When Cs2AgP3O9 (space group R3, No. 146) is calculated with r²SCAN+rVV10, the E_f is -2.18 eV per atom. We ran r²SCAN+D4 on Ga2O2Se (space group Cmc2_1, No. 36) and found that its calculated direct gap Eg^dir is 1.62 eV. We ran PBEsol, from the optical spectrum on ScTc3C (space group Pm-3m, No. 221) (wavelength: 633, thickness: 10) and found that its intraband plasma frequency is 5.01 eV. When Th2Te5 (space group I4/mmm, No. 139) is calculated with r²SCAN+rVV10, for the best-conducting or the mean polarisation, the lowest plasmon excitation energy (polarization-averaged or polarized along the best-conducting direction) is 1.48 eV.